Computed values

compound; space group; theory; atomic volume [Å3/atom]
Ag1 Ni5 Rh3; Fmm2, orthorhombic; HSE06; 13.2